- glassy In₂O₃, In atom (bonded to 6 O; 3.01 Å from the defect) at interstitial H (charge -1; as H on metal; nearest metals In at 1.8 Å, In at 2.0 Å, In at 2.2 Å, In at 3.0 Å and In at 3.4 Å): LAK on r²SCAN geometries (remark: such values missed their lab check, which had only other elements; a learned potential made the glass; usually not the lowest form at this charge; includes a lasting rearrangement of the glass; the sign means little, as η is near 1) ¹¹⁵In C_Q 147 MHz
- glassy InGaZnO₄, In atom (bonded to 5 O; to 6 O without the defect; 2.25 Å from the defect) at an O vacancy (charge +2; the missing O was bonded to 3 In and 1 Ga; nearest metals Ga at 2.1 Å, In at 2.3 Å, In at 2.4 Å, In at 2.5 Å and Zn at 3.1 Å): r2SCAN (remark: such values missed their lab check, which had only other elements; a learned potential made the glass; includes a lasting rearrangement of the glass) ¹¹⁵In C_Q -178 MHz, quadrupole asymmetry parameter η 0.63
- amorphous In-Ga-Zn oxide (In:Ga:Zn = 10:1:1), In atom (bonded to 5 O; 3.97 Å from the defect) at an O vacancy (charge +2; the missing O was bonded to 2 In, 1 Ga and 1 Zn; nearest metals Zn at 1.9 Å, In at 2.3 Å, In at 2.5 Å, Ga at 2.5 Å and Ga at 3.6 Å): HSE06 on r²SCAN geometries (remark: such values missed their lab check, which had only other elements; a learned potential made the glass) ¹¹⁵In C_Q 284 MHz
- In-Zn-O in the amorphous phase (In:Zn at. ratio 2:1), In atom (bonded to 5 O at 2.08 to 2.21 Å), defect-free, quenched sample 1: HSE06 on r²SCAN geometries (remark: such values missed their lab check, which had only other elements; a learned potential made the glass) ¹¹⁵In C_Q 296 MHz
- amorphous In-Ga-Zn oxide (In:Ga:Zn = 4:2:3), In atom (bonded to 5 O at 2.06 to 2.29 Å), defect-free, quenched sample 5: r2SCAN (remark: such values missed their lab check, which had only other elements; a learned potential made the glass) ¹¹⁵In C_Q -105 MHz, quadrupole asymmetry parameter η 0.21
- amorphous oxide with a metal composition of In:Ga:Zn = 2:2:1, In atom (bonded to 6 O; 3.43 Å from the defect) at interstitial H (charge +1; as a hydroxyl; nearest metals In at 2.6 Å, Ga at 2.6 Å, In at 2.7 Å, Ga at 2.7 Å and Ga at 3.0 Å): r2SCAN (remark: such values missed their lab check, which had only other elements; a learned potential made the glass) ¹¹⁵In C_Q -140 MHz, quadrupole asymmetry parameter η 0.56
- amorphous In-Ga-Zn oxide (In:Ga:Zn = 3:1:2), In atom (bonded to 5 O; 2.97 Å from the defect) at interstitial H (charge -1; as H on metal; nearest metals In at 1.7 Å, Ga at 2.9 Å, In at 3.0 Å, In at 3.4 Å and In at 3.4 Å): LAK on r²SCAN geometries (remark: such values missed their lab check, which had only other elements; a learned potential made the glass; usually not the lowest form at this charge) ¹¹⁵In C_Q -209 MHz
- amorphous oxide with a metal composition of In:Ga:Zn = 2:1:1, In atom (bonded to 6 O at 2.11 to 2.30 Å), defect-free, quenched sample 4: r²SCAN with semicore states (remark: such values missed their lab check, which had only other elements; a learned potential made the glass) ¹¹⁵In C_Q 192 MHz
- amorphous oxide with a metal composition of In:Ga:Zn = 1:3:2, In atom (bonded to 5 O at 2.05 to 2.32 Å), defect-free, quenched sample 5: LAK on r²SCAN geometries (remark: such values missed their lab check, which had only other elements; a learned potential made the glass) ¹¹⁵In C_Q 251 MHz
- amorphous oxide with a metal composition of In:Ga:Zn = 5:1:3, In atom (bonded to 6 O at 2.11 to 2.40 Å) (the higher in coupling of 2 such), defect-free, quenched sample 1: HSE06 on r²SCAN geometries (remark: such values missed their lab check, which had only other elements; a learned potential made the glass) ¹¹⁵In C_Q 106 MHz
- amorphous In-Ga-Zn oxide (In:Ga:Zn = 2:3:1), In atom (bonded to 6 O at 2.12 to 2.25 Å), defect-free, quenched sample 1: r2SCAN (remark: such values missed their lab check, which had only other elements; a learned potential made the glass) ¹¹⁵In C_Q 132 MHz, quadrupole asymmetry parameter η 0.55
- amorphous In-Zn oxide (In:Zn = 1:3), In atom (bonded to 5 O at 2.02 to 2.56 Å), defect-free, quenched sample 4: r²SCAN with semicore states (remark: such values missed their lab check, which had only other elements; a learned potential made the glass) ¹¹⁵In C_Q -261 MHz
- amorphous oxide with a metal composition of In:Ga:Zn = 3:1:1, In atom (bonded to 5 O at 2.06 to 2.32 Å), defect-free, quenched sample 1: r2SCAN (remark: such values missed their lab check, which had only other elements; a learned potential made the glass; the sign means little, as η is near 1) ¹¹⁵In C_Q -209 MHz, quadrupole asymmetry parameter η 0.94
- In-Ga-O in the amorphous phase (In:Ga at. ratio 1:1), In atom (bonded to 5 O; 3.47 Å from the defect) at an O vacancy (charge 0; the missing O was bonded to 1 In and 3 Ga; nearest metals In at 1.5 Å, Ga at 1.6 Å, Ga at 2.7 Å, Ga at 2.7 Å and Ga at 3.1 Å): LAK on r²SCAN geometries (remark: such values missed their lab check, which had only other elements; a learned potential made the glass; includes a lasting rearrangement of the glass) ¹¹⁵In C_Q -361 MHz
- amorphous oxide with a metal composition of In:Ga:Zn = 1:1:2, In atom (bonded to 6 O; to 5 O without the defect; 2.87 Å from the defect) at interstitial H (charge -1; as a hydroxyl; nearest metals Ga at 2.5 Å, Zn at 2.8 Å, In at 2.9 Å, Ga at 3.0 Å and Zn at 3.3 Å): LAK on r²SCAN geometries (remark: such values missed their lab check, which had only other elements; a learned potential made the glass; metals trap two of the electrons, and in HSE06 such forms are almost never as stable as charge +1; includes a lasting rearrangement of the glass) ¹¹⁵In C_Q -202 MHz
- amorphous oxide with a metal composition of In:Ga:Zn = 4:1:1, In atom (bonded to 5 O; to 6 O without the defect; 2.49 Å from the defect) at an O vacancy holding two H (charge 0; as two H on metals; the missing O was bonded to 2 In, 1 Ga and 1 Zn; nearest metals Ga at 2.0 Å, In at 2.4 Å, Zn at 2.4 Å, In at 2.5 Å and In at 3.2 Å): HSE06 on r²SCAN geometries (remark: such values missed their lab check, which had only other elements; a learned potential made the glass) ¹¹⁵In C_Q 267 MHz
- In-Zn-O in the amorphous phase (In:Zn at. ratio 5:1), In atom (with a share of the trapped electrons; neighbours O at 2.12, 2.16 and 2.19 Å; nearest metal Zn at 2.78 Å; 2.99 Å from the defect) at interstitial H (charge -1; as a hydroxyl; nearest metals Zn at 2.5 Å, In at 2.6 Å, In at 2.8 Å, In at 2.9 Å and In at 2.9 Å): HSE06 on r²SCAN geometries (remark: such values missed their lab check, which had only other elements; a learned potential made the glass; it may ionize in a larger cell; metals trap two of the electrons, and in HSE06 such forms are almost never as stable as charge +1; includes a lasting rearrangement of the glass) ¹¹⁵In C_Q -277 MHz, quadrupole asymmetry parameter η 0.12
- In-Ga-O in the amorphous phase (In:Ga at. ratio 3:1), In atom (neighbours O at 2.11, 2.14, 2.15, 2.21, 2.34 and 2.40 Å; nearest metal In at 3.24 Å; 2.05 Å from the defect) at an O vacancy (charge +2; the missing O was bonded to 2 In and 1 Ga; nearest metals In at 2.1 Å, Ga at 2.4 Å, In at 2.8 Å, In at 3.1 Å and In at 3.5 Å): r2SCAN (remark: such values missed their lab check, which had only other elements; a learned potential made the glass; includes a lasting rearrangement of the glass) ¹¹⁵In C_Q 129 MHz, quadrupole asymmetry parameter η 0.64